First-principles data

monoclinic BaPbSn2S4 [C2/m, no. 12], (010) surface, 4.2 Å film; PBEsol; electron affinity 2.45 eV
trigonal GaAlAsSb [P3m1, no. 156], (11-20) surface, 8.4 Å film; PBEsol; mean distance to the closest neighbouring atom 2.495 Å; distance between the top and bottom atomic planes of the slab 7.202 Å; shortest interatomic distance 2.423 Å
HfS2, sheet; r2SCAN+rVV10; electron affinity 5.05 eV
cubic ZrO2 [Fm-3m]; PBEsol; arithmetic mean of the Voigt and Reuss shear moduli 111.1 GPa; aggregate Young's modulus Y (VRH) 290.9 GPa; Poisson's ratio (Hill) 0.309; aggregate compressional wave velocity VP 7.997 km/s; transverse acoustic velocity vT in polycrystalline form 4.203 km/s; elastic Debye temperature θD 632.2 K; vs experimental value: Young's modulus 200 GPa (cubic, ceramic, 293 K), Poisson's ratio 0.31 (cubic, 298 K); ZrO2 (monoclinic, P21/c): shear modulus 97 GPa (polycrystal, extrapolated to zero porosity); ZrO2 (phase not stated): longitudinal speed of sound 7020 m/s (ceramic, sample density 5.70 g/cm3), transverse speed of sound 3660 m/s (ceramic, sample density 5.70 g/cm3)
BN, (110)-oriented slab, about 9 Å thick, with Al for the outermost B; LDA; electron affinity 2.86 eV
rhombohedral PbSnSSe [R3m, no. 160], (11-20) surface, 6.4 Å film; HSE06; electron affinity 3.80 eV
Fe2Pt3Ni [P2/m], (001) surface, 13.2 Å film; RPBE; electron work function 4.95 eV
rhombohedral HfZrTa2Nb2V2C8 [R3m, no. 160]; PBEsol; electronic density of states near the Fermi level (within about 0.4 eV) 0.372 states/eV per atom